DFT results

When a Ga atom (bonded to 4 O; 1.64 Å from the defect) at an O vacancy (charge 0; the missing O was bonded to 3 Ga; nearest metals Ga at 1.6 Å, Ga at 1.6 Å, Ga at 2.9 Å, Zn at 3.7 Å and Ga at 3.7 Å) in amorphous GaZnO_x (Ga/Zn = 5/1) is calculated with r²SCAN (remark: not checked against measurements; a learned potential made the glass; with the core hole its sign may differ), the initial-state Ga 1s core-level shift (CLS) from the mean Ga binding energy in the defect-free film is -0.41 eV and the initial-state ΔBE(Ga 1s) vs. the same atom without the defect is -0.23 eV.